Simulation summary

formula  symmetry  system  theory  remark  E_f [eV/atom]
CaLaPbSn5  Pmm2  1 + 1 superlattice  DFT (PBEsol)  -  -0.53
ZnCdTe2  P-4m2  -  rSCAN  doubtful: it includes the strain energy of another functional's geometry  -0.55
Mo2W2S4Se3Te  Pm  1 + 1 superlattice  rSCAN  doubtful: it includes the strain energy of another functional's geometry  -0.75
TiHfS4  Cmmm  -  PET-OMAD-S (machine-learned potential)  -  -1.35
InGaO3 II  -  -  SevenNet-l3i5+D3(BJ) (machine-learned potential)  -  -1.80
Ga4P3As  Amm2  -  DFT (PBE)  -  -0.40
WS2  -  nanosheet  PBE+D3(BJ)  -  -0.85
SnGe3Se4  Pm  -  PET-OMat-S (machine-learned potential)  -  -0.27
Hf2SiGeO8  Cmmm  2 + 2 superlattice  DFT (PBE)  doubtful: it includes the strain energy of another functional's geometry  -2.73
CdZnO2  P4/mmm  -  DFT (LDA)  -  -1.33
Sn4TeSSe2  P4/mmm  1 + 1 superlattice  SevenNet-l3i5 (machine-learned potential)  -  -0.37
M-type LuTaO4  -  -  SevenNet-0 (machine-learned potential)  -  -3.32
Zr2SO  P-6m2  -  DFT (r2SCAN)  -  -2.14
CeLaTa2Se2  P4mm  -  DFT (LDA)  -  -0.59
MoReS2Te2  Cm  -  PBE+D3(BJ)  -  -0.35
Ti2CoCu  P4/nmm  -  PET-OMat-S (machine-learned potential)  -  -0.16
WSeTe  -  nanosheet  SCAN  doubtful: it includes the strain energy of another functional's geometry  -0.21
Ni4SbPAs2  Pmm2  2 + 2 superlattice  DFT (PBE)  doubtful: it includes the strain energy of another functional's geometry  -0.27
MoWSi4  P4/mmm  1 + 1 superlattice  LAK  doubtful: it includes the strain energy of another functional's geometry  -0.30
Li2SrTa2O7  I4/mmm  -  MACE-MPA-0+D3(BJ) (machine-learned potential)  -  -3.01
ZrWSn2Se8  C2/m  -  PET-OMat-S (machine-learned potential)  -  -0.54
MnNi3Zn4  P4/mmm  -  MACE-MPA-0 (machine-learned potential)  -  -0.18
TaNbPb2S4  P-6m2  1 + 1 superlattice  DFT (PBEsol)  -  -0.98
Ru2Ni2GeSi3  Pm  -  revPBE  doubtful: it includes the strain energy of another functional's geometry  -0.47
AgCuPdSn  Pmn21  -  MACE-MPA-0 (machine-learned potential)  -  -0.17
Si2TeS3  C2  -  PET-MAD-S 1.6+D3(BJ) (machine-learned potential)  -  -0.61
Ta2NbCrP4  Pmn21  2 + 2 superlattice  PET-OMat-S (machine-learned potential)  -  -0.76
Zr2CN  C2/m  -  DFT (PBE)  -  -1.38
LiCdB2  P-3m1  4 + 4 superlattice  DFT (PBEsol)  -  0.23
FeCo2Mn  P4/mmm  -  DFT (PBEsol)  doubtful  -0.03
Ni2GeAl  P4/mmm  -  DFT (r2SCAN)  doubtful: it includes the strain energy of another functional's geometry  -0.33
InGaNAs  Pm  1 + 1 superlattice  MACE-MPA-0 (machine-learned potential)  -  -0.02